DFT-r2SCAN gives an O atom (bonded to 2 Ga and 1 Zn at 1.86 to 1.95 Å) in a-GaZnO (Ga:Zn = 5:1) (defect-free, melt-quenched sample 1) (remark: such values missed their lab check; a learned potential made the glass) a ¹⁷O quadrupolar coupling constant C_Q of 4.41 MHz and an electric field gradient asymmetry parameter of 0.59.
HSE06 on r²SCAN geometries predicts that an O atom (bonded to 1 In, 1 Ga and 1 Zn; 3.25 Å from the defect) at an O vacancy (charge +2; the missing O was bonded to 1 Ga and 3 Zn; nearest metals Ga at 2.3 Å, Zn at 2.6 Å, Zn at 3.1 Å, Zn at 3.5 Å and Ga at 3.6 Å) in InGaZnO$_4$ (amorphous, low density, 5.53 g/cm³) (remark: such values missed their lab check; a learned potential made the glass) has a ¹⁷O quadrupolar coupling constant C_Q of 5.19 MHz.